First-principles data

an optimally tuned hybrid with spin-orbit coupling gives Rb₂PtS₂ (rubidium platinum sulfide) in Immm, orthorhombic a calculated band gap E_g of 3.02 eV.
r2SCAN gives La₂Ce₃P₄Te in R-3m, rhombohedral a calculated band gap E_g of 0.00 eV.